DFT results

Q: What does DFT-PBEsol give for NiCu2 [Immm, orthorhombic] (remark: doubtful)?
A: The D(E) averaged from about 0.2 eV below to about 0.2 eV above E_F is 0.554 states/eV per atom.

Task: estimate the DFT-PBEsol result for a TaCu(11-20) slab [R-3m, rhombohedral] (9.7 Å film) (remark: doubtful).
Answer: D(E) averaged from about 0.2 eV below to about 0.2 eV above E_F 0.754 states/eV per atom